DFT results

## Sn3InNi4Y2 in P-4m2
r²SCAN results
4d orbital population per Y atom (occupied states): 2.1
occupied Y 4d band centre relative to EF: -2.28 eV
3d orbital population per Ni atom (occupied states): 9.0
occupied Ni 3d band centre relative to EF: -1.75 eV
5s orbital population per In atom (occupied states): 1.2
occupied In 5s band centre relative to EF: -6.12 eV

## C12H8AgAsF6N4S in P-1
r²SCAN+rVV10 results
4p orbital population per As atom (occupied states): 0.9
occupied As 4p band centre relative to the VBM: -8.47 eV
2p orbital population per N atom (occupied states): 3.4
occupied N 2p band centre relative to the VBM: -5.15 eV
1s orbital population per H atom (occupied states): 0.7
occupied H 1s band centre relative to the VBM: -6.75 eV

## WSn3Pb4O13 in R3m
r²SCAN results
5p orbital population per Sn atom (occupied states): 0.9
occupied Sn 5p band centre relative to the VBM: -4.11 eV
5d orbital population per W atom (occupied states): 3.0
occupied W 5d band centre relative to the VBM: -4.84 eV
2p orbital population per O atom (occupied states): 5.0
occupied O 2p band centre relative to the VBM: -2.63 eV

## C12H14Cl2N2Sn in P21/c
r²SCAN+rVV10 results
5p orbital population per Sn atom (occupied states): 1.4
occupied Sn 5p band centre relative to the VBM: -3.24 eV
2p orbital population per C atom (occupied states): 2.9
occupied C 2p band centre relative to the VBM: -4.50 eV
3p orbital population per Cl atom (occupied states): 5.6
occupied Cl 3p band centre relative to the VBM: -1.07 eV

## ordered Mg0.5Cd0.5S in P-4m2
r²SCAN results
4d orbital population per Cd atom (occupied states): 10
occupied Cd 4d band centre relative to the VBM: -7.18 eV
3p orbital population per S atom (occupied states): 5.4
occupied S 3p band centre relative to the VBM: -1.65 eV

## TaU2Na3N6 in C2/m
r²SCAN results
2p orbital population per N atom (occupied states): 4.0
occupied N 2p band centre relative to the VBM: -3.11 eV

## In2Zn2Ag in P4/mbm
r²SCAN results
5p orbital population per In atom (occupied states): 2.4
occupied In 5p band centre relative to EF: -3.57 eV

## AlCu4Zr5 in P4/mmm
r²SCAN results
4d orbital population per Zr atom (occupied states): 3.2
occupied Zr 4d band centre relative to EF: -1.95 eV
3d orbital population per Cu atom (occupied states): 9.6
occupied Cu 3d band centre relative to EF: -3.36 eV
3p orbital population per Al atom (occupied states): 2.3
occupied Al 3p band centre relative to EF: -2.54 eV

## NiPd3Cu4 in P4/mmm
r²SCAN results
3d orbital population per Ni atom (occupied states): 8.9
occupied Ni 3d band centre relative to EF: -1.72 eV
4d orbital population per Pd atom (occupied states): 9.5
occupied Pd 4d band centre relative to EF: -2.56 eV
3d orbital population per Cu atom (occupied states): 9.8
occupied Cu 3d band centre relative to EF: -2.28 eV

## Rb3TlAu6Se5 in P31m
r²SCAN+rVV10 results
4p orbital population per Rb atom (occupied states): 6.0
occupied Rb 4p band centre relative to the VBM: -10.78 eV
6s orbital population per Tl atom (occupied states): 1.9
occupied Tl 6s band centre relative to the VBM: -4.10 eV
6p orbital population per Tl atom (occupied states): 1.1
5d orbital population per Au atom (occupied states): 9.6

## Pd7As in Fm-3m
r²SCAN results
4d orbital population per Pd atom (occupied states): 9.3
occupied Pd 4d band centre relative to EF: -2.62 eV
4s orbital population per As atom (occupied states): 1.7
occupied As 4s band centre relative to EF: -11.40 eV
4p orbital population per As atom (occupied states): 3.1
occupied As 4p band centre relative to EF: -5.08 eV

## AgLaSrTeSe2 in Cmcm
r²SCAN+rVV10 results
4d orbital population per Ag atom (occupied states): 9.8
occupied Ag 4d band centre relative to the VBM: -4.09 eV
5d orbital population per La atom (occupied states): 1.9
4f orbital population per La atom (occupied states): 0.2
occupied La 4f band centre relative to the VBM: -1.24 eV
5s orbital population per Te atom (occupied states): 1.8

## Sc5Ni4Cu in P4/mmm
r²SCAN results
3d orbital population per Sc atom (occupied states): 2.0
occupied Sc 3d band centre relative to EF: -2.17 eV
3d orbital population per Ni atom (occupied states): 8.9
occupied Ni 3d band centre relative to EF: -2.15 eV
3d orbital population per Cu atom (occupied states): 9.7
occupied Cu 3d band centre relative to EF: -3.35 eV

## BaCsSbSe4 in P21/m
r²SCAN+rVV10 results
5p orbital population per Cs atom (occupied states): 6.0
occupied Cs 5p band centre relative to the VBM: -7.76 eV
5p orbital population per Ba atom (occupied states): 6.0
occupied Ba 5p band centre relative to the VBM: -12.24 eV
5s orbital population per Sb atom (occupied states): 1.4
occupied Sb 5s band centre relative to the VBM: -10.28 eV

## C15H9NO4 in P-1
r²SCAN+rVV10 results
2p orbital population per N atom (occupied states): 1.9
occupied N 2p band centre relative to the VBM: -8.21 eV

## Co6WTa in P-6m2
r²SCAN results
5d orbital population per Ta atom (occupied states): 4.2
occupied Ta 5d band centre relative to EF: -3.16 eV
5d orbital population per W atom (occupied states): 5.1
occupied W 5d band centre relative to EF: -3.32 eV
3d orbital population per Co atom (occupied states): 7.8
occupied Co 3d band centre relative to EF: -2.20 eV